DFT results

Task: estimate the SevenNet-l3i5 (machine-learned potential) result for boron on the nitrogen site (B_N) (site 1 of 6) in C1 Hf3 N6 Zr4 (#1) (sublattice concentration 1/12).
Answer: substitution energy 1.94 eV

Q: What does r2SCAN give for a neutral oxygen vacancy (V_O) (site 2 of 5) in Ge1 Lu2 O7 Si1 (#8) (33-site supercell, all Δμ = 0 relative to the elemental phases)?
A: The formation energy is 6.33 eV.

Task: estimate the rVV10 result for a nanosheet of Au1 Co1 F6 (#2) (3 layers thick).
Answer: magnetic moment 0.50 μB per atom

Q: What does PBEsol give for tetragonal double perovskite Ba2HoTaO6?
A: The volume is 14.7 Å³ per atom.